crystal  symmetry  system  method  remark  result
3C-GeC  -  +1% (001) biaxial strain  r²SCAN  -  strain-induced change in total energy 2.456 meV per atom; ⟨σ∥⟩ (tension positive) 3.707 GPa
WRuP2  Pmn2_1, orthorhombic  shear strain of +1.5% between the [100] and [001] directions  PET-OMat-S (machine-learned potential)  -  strain-induced change in total energy 1.038 meV per atom; τ 1.485 GPa
Co2PtNiSi4  Pm, monoclinic  -1% (001) biaxial strain  MACE-MPA-0 (machine-learned potential)  -  strain-induced change in total energy 2.252 meV per atom; ⟨σ∥⟩ (tension positive) -2.870 GPa
CdHgSe2  P3m1  -2.4% uniaxial strain along [1-100]  Stillinger-Weber (force field)  -  strain-induced change in total energy 3.423 meV per atom; longitudinal stress in uniaxial tension (+) or compression (−) -1.621 GPa
La4LuSc3O12  P-1, triclinic  uniaxially strained by -1% along [001]  PET-MAD-S 1.6 (machine-learned potential)  -  strain-induced change in total energy 0.851 meV per atom; longitudinal stress in uniaxial tension (+) or compression (−) -1.983 GPa
GeSb2Se2Te2  -  nanosheet, in-plane uniaxial ε = -2%, ⊥ shortest lattice translation  LDA  -  strain-induced change in total energy 2.416 meV per atom; uniaxial stress (tension positive) -1.921 N/m
Hg2SSe  P3m1, trigonal  -3.6% (0001) biaxial strain  Stillinger-Weber (force field)  -  strain-induced change in total energy 21.91 meV per atom; ⟨σ∥⟩ (tension positive) -3.753 GPa
Mg3P2  Pn-3m, cubic  under biaxial strain of +1.5% in the (111) plane, other dimensions fixed  PBE  -  strain-induced change in total energy 4.185 meV per atom; ⟨σ∥⟩ (tension positive) 1.984 GPa
Pd6GeSi2  P-6  +3% biaxial strain in the (0001) plane  PBEsol  -  strain-induced change in total energy 8.568 meV per atom; ⟨σ∥⟩ (tension positive) 2.985 GPa
PrHg2  P6/mmm  +3.6% shear strain between [1-100] and [0001]  SevenNet-0 (machine-learned potential)  not the ground state  strain-induced change in total energy 1.820 meV per atom; τ 0.609 GPa
Ba2SrTi3O9  Cmm2, orthorhombic  -3.6% (010) biaxial strain  rigid-ion Morse (force field)  doubtful  strain-induced change in total energy 38.33 meV per atom; ⟨σ∥⟩ (tension positive) -14.31 GPa
MgZnCu  Imma, orthorhombic  uniaxially strained by +3.6% along [100]  LDA  doubtful  strain-induced change in total energy 8.165 meV per atom; longitudinal stress in uniaxial tension (+) or compression (−) 4.922 GPa
trigonal Te  -  uniaxially strained by +1% along [1-100]  LDA  -  strain-induced change in total energy 0.322 meV per atom; longitudinal stress in uniaxial tension (+) or compression (−) 0.325 GPa
honeycomb Na2IrO3  -  uniaxially strained by +2.25% along [100], zero transverse strain  SevenNet-l3i5 (machine-learned potential)  -  strain-induced change in total energy 3.105 meV per atom; longitudinal stress in uniaxial tension (+) or compression (−) 3.748 GPa
ScInN2  R-3m  +4.5% uniaxial strain along [1-100]  PET-MAD-S 1.6 (machine-learned potential)  -  strain-induced change in total energy 22.05 meV per atom; longitudinal stress in uniaxial tension (+) or compression (−) 12.60 GPa
zinc-blende GaAs  F-43m  -1.5% biaxial strain in the (001) plane  r²SCAN  -  strain-induced change in total energy 4.034 meV per atom; ⟨σ∥⟩ (tension positive) -1.950 GPa
Mg2PtPd  Fm-3m  -1% uniaxial strain along [111]  SevenNet-l3i5 (machine-learned potential)  -  strain-induced change in total energy 0.581 meV per atom; longitudinal stress in uniaxial tension (+) or compression (−) -1.183 GPa
Al2PAs  Pm  -0.8% uniaxial strain along [010]  PET-OMat-S+D3(BJ) (machine-learned potential)  -  strain-induced change in total energy 0.490 meV per atom; longitudinal stress in uniaxial tension (+) or compression (−) -0.929 GPa
CoPtPdNi  Pm  -1% biaxial strain in the (001) plane  EAM (force field)  -  strain-induced change in total energy 1.209 meV per atom; ⟨σ∥⟩ (tension positive) -1.534 GPa
beta-InSe  -  +1.6% (0001) biaxial strain  PBE+D3(BJ)  -  strain-induced change in total energy 3.350 meV per atom; ⟨σ∥⟩ (tension positive) 1.114 GPa
PbSbAsO6  P312, trigonal  +2.4% (0001) biaxial strain  PET-OMAD-S (machine-learned potential)  -  strain-induced change in total energy 13.47 meV per atom; ⟨σ∥⟩ (tension positive) 6.414 GPa
Hf2TaSe6  -  nanosheet, biaxial strain ε∥ = +1.6%  MACE-MPA-0 (machine-learned potential)  -  strain-induced change in total energy 4.276 meV per atom; mean in-plane stress (σxx + σyy)/2 (negative in compression) 1.046 N/m
β-LiAlH4  -  uniaxially strained by -1% along [001]  PET-OMAD-S+D3(BJ) (machine-learned potential)  -  strain-induced change in total energy 0.147 meV per atom; longitudinal stress in uniaxial tension (+) or compression (−) -0.599 GPa
ZrGeSi2O8  P2/m, monoclinic  +1% (100) biaxial strain  rigid-ion Morse (force field)  -  strain-induced change in total energy 2.720 meV per atom; ⟨σ∥⟩ (tension positive) 4.404 GPa